Calculated properties

We ran PBEsol on a (11-20)-oriented surface of ordered Mg0.2Cd0.8S in R3m (6.2 Å thin film) and found that its valence band maximum below the vacuum level is 5.92 eV.